Simulation summary

1. tungsten difluoride dioxide (WO₂F₂) (Cmcm, no. 63): r2SCAN+rVV10 shear elastic modulus 41.0 GPa, modulus of elasticity in tension 98.3 GPa, Poisson's ratio 0.20, crystallographic density D_x 6.78 g/cm^3, bulk modulus B 36.3 GPa, elastic anisotropy index Aᵁ 2.2
2. TlNa₂Br₅ (Cmcm, no. 63): r2SCAN+rVV10 hole effective mass along c 0.26 m_e, b-axis hole mass m_h,b 6.8 m_e, a-axis hole effective mass 39 m_e
3. Ba2EuTaO6 (R-3): r2SCAN meta-GGA effective density of states for holes at T = 300 K 1.6e+20 per cm³, separation of the two highest valence bands in the VBM spin channel 0.00 eV, magnitude of the VBM offset between spin channels 0.73 eV
4. CoCr₄Ti₉ (P6₃/mmc, no. 194): r2SCAN meta-GGA magnetic moment 0.2 μB/atom